Simulation summary

[r2SCAN] crystalline V3TaC4 electrode on amorphous HfO2, with 2 O/nm² at the interface (remark: a learned potential made the glass; this method failed its lab check): metal gate effective work function = 4.995 eV
[r2SCAN] crystalline TiZrN2 on amorphous HfO2 (remark: a learned potential made the glass; this method failed its lab check): metal gate effective work function = 3.509 eV
[r2SCAN] crystalline Hf electrode on amorphous HfO2, with 7 O/nm² at the interface (remark: a learned potential made the glass; this method failed its lab check): metal gate effective work function = 3.540 eV
[r2SCAN] crystalline Al3Hf electrode on amorphous ZrO2, with 2 O/nm² at the interface (remark: a learned potential made the glass; this method failed its lab check): metal gate effective work function = 3.435 eV
[r2SCAN] Ca3Pt electrode on amorphous HfO2 (remark: a learned potential made the glass; this method failed a lab check: effective work function on HfO₂): metal gate effective work function = 3.298 eV
[r2SCAN] Ir3Zr electrode on amorphous HfO2 (remark: a learned potential made the glass; this method failed a lab check: effective work function on HfO₂): metal gate effective work function = 4.378 eV
[r2SCAN] Pd3Os electrode on amorphous HfO2 (remark: a learned potential made the glass; this method failed a lab check: effective work function on HfO₂): metal gate effective work function = 4.782 eV
[r2SCAN] crystalline MoTaC2 electrode on amorphous Al2O3 (remark: a learned potential made the glass; this method failed its lab check): metal gate effective work function = 4.245 eV
[r2SCAN] crystalline Ru3Cu electrode on amorphous HfSiO4, with 7 O/nm² at the interface (remark: a learned potential made the glass; this method failed its lab check): metal gate effective work function = 5.935 eV
[r2SCAN] crystalline AlMo on amorphous HfSiO4 with 4.5 O/nm² between them (remark: a learned potential made the glass; this method failed its lab check): metal gate effective work function = 4.123 eV
[r2SCAN] SrY electrode on amorphous SiO2 (remark: a learned potential made the glass): metal gate effective work function = 2.928 eV, electrode work function (WF) after interface cleavage = 2.485 eV
[r2SCAN] crystalline Ta3Pt on amorphous HfSiO4 with 2 O/nm² between them (remark: a learned potential made the glass; this method failed its lab check): metal gate effective work function = 4.244 eV
[r2SCAN] largely disordered AlBe electrode on amorphous ZrO2, with 7 O/nm² at the interface (remark: a learned potential made the glass; this method failed its lab check): metal gate effective work function = 3.334 eV
[r2SCAN] crystalline W3ScN4 electrode on amorphous HfO2, with 4.5 O/nm² at the interface (remark: a learned potential made the glass; this method failed its lab check): metal gate effective work function = 4.515 eV
[r2SCAN] crystalline HfC electrode on amorphous ZrO2, with 4.5 O/nm² at the interface (remark: a learned potential made the glass; this method failed its lab check): metal gate effective work function = 3.366 eV
[r2SCAN] crystalline MoW on amorphous HfSiO4 with 7 O/nm² between them (remark: a learned potential made the glass; this method failed its lab check): metal gate effective work function = 4.896 eV
[r2SCAN] largely disordered CdZn electrode on amorphous HfO2, with 7 O/nm² at the interface (remark: a learned potential made the glass; this method failed its lab check): metal gate effective work function = 4.755 eV
[r2SCAN] crystalline ZrC electrode on amorphous Al2O3, with 4.5 O/nm² at the interface (remark: a learned potential made the glass; this method failed its lab check): metal gate effective work function = 3.718 eV
[r2SCAN] Ir3Sc electrode on amorphous SiO2 (remark: a learned potential made the glass): metal gate effective work function = 3.745 eV, electrode work function (WF) after interface cleavage = 3.286 eV
[r2SCAN] crystalline Nb3Re electrode on amorphous HfO2 (remark: a learned potential made the glass; this method failed its lab check): metal gate effective work function = 3.820 eV
[r2SCAN] crystalline W3YN4 on amorphous ZrO2 with 7 O/nm² between them (remark: a learned potential made the glass; this method failed its lab check): metal gate effective work function = 4.410 eV
[r2SCAN] largely disordered SrTi on amorphous Al2O3 with 7 O/nm² between them (remark: a learned potential made the glass; this method failed its lab check): metal gate effective work function = 3.280 eV
[r2SCAN] CuSc on amorphous Al2O3 (remark: a learned potential made the glass; this method failed a lab check: effective work function on HfO₂): metal gate effective work function = 3.402 eV
[r2SCAN] crystalline RhRu electrode on amorphous ZrO2 (remark: a learned potential made the glass; this method failed its lab check): metal gate effective work function = 4.776 eV
[r2SCAN] W3Cr on amorphous SiO2 (remark: a learned potential made the glass): metal gate effective work function = 4.196 eV, electrode work function (WF) after interface cleavage = 4.281 eV
[r2SCAN] crystalline NbTiN2 on amorphous ZrO2 (remark: a learned potential made the glass; this method failed its lab check): metal gate effective work function = 3.771 eV
[r2SCAN] largely disordered CdHf electrode on amorphous ZrO2, with 2 O/nm² at the interface (remark: a learned potential made the glass; this method failed its lab check): metal gate effective work function = 3.527 eV
[r2SCAN] Zr3V on amorphous HfSiO4 (remark: a learned potential made the glass; this method failed a lab check: effective work function on HfO₂): metal gate effective work function = 3.880 eV
[r2SCAN] crystalline TaN electrode on amorphous ZrO2, with 2 O/nm² at the interface (remark: a learned potential made the glass; this method failed its lab check): metal gate effective work function = 4.540 eV
[r2SCAN] crystalline NbTa electrode on amorphous ZrO2, with 2 O/nm² at the interface (remark: a learned potential made the glass; this method failed its lab check): metal gate effective work function = 3.678 eV
[r2SCAN] crystalline Cu electrode on amorphous HfO2, with 2 O/nm² at the interface (remark: a learned potential made the glass; this method failed its lab check): metal gate effective work function = 5.262 eV
[r2SCAN] crystalline Nb3Cr electrode on amorphous HfO2 (remark: a learned potential made the glass; this method failed its lab check): metal gate effective work function = 3.773 eV